1. Re in P63/mmc, no. 194, cubic stacking inclusion, four layers thick, on (0001), both faces together: r2SCAN meta-GGA (remark: not checked against measurements) fault energy per unit area 475 mJ/m², unrelaxed fault energy 485 mJ/m²